r²SCAN predicts that a Zn atom (neighbours O at 1.82, 1.87 and 1.99 Å; nearest metal Zn at 2.90 Å; 2.66 Å from the defect) at interstitial H (charge +1; as a hydroxyl; nearest metals Zn at 2.3 Å, In at 2.6 Å, Ga at 2.6 Å, Zn at 2.7 Å and In at 3.0 Å) in amorphous InGaZnO₄ cooled from the melt at 270 K/ps (remark: such values missed their lab check; a learned potential made the glass) has a ⁶⁷Zn quadrupole coupling C_Q (eQV_zz/h) of 52.2 MHz and an asymmetry ηQ of the quadrupole coupling tensor of 0.68.